First-principles data

r2SCAN predicts that interstitial H (charge -1) in InGaZnO₄ with an amorphous structure (remark: not checked against measurements; a learned potential made the glass; with the core hole its sign may differ; some sites aren't minima in HSE06; some sites include a lasting rearrangement of the glass; most sites probably have a lower form) has a scatter (1σ) of the initial-state O 1s binding-energy shift (among 66 sites, each averaged over the O within 4 Å of the defect, relative to the same atoms without it) of 0.09 eV.

r2SCAN gives interstitial H (charge -1; with two electrons trapped on metals) in amorphous In-Zn oxide (In:Zn = 5:1) (remark: not checked against measurements; a learned potential made the glass; with the core hole its sign may differ; most sites may ionize in a larger cell; some sites aren't minima in HSE06; most sites include a lasting rearrangement of the glass; most sites are probably less stable than at charge +1) a scatter (1σ) of the initial-state O 1s binding-energy shift (among 29 sites, each averaged over the O other than a hydroxyl's within 4 Å of the defect, relative to the same atoms without it) of 0.09 eV.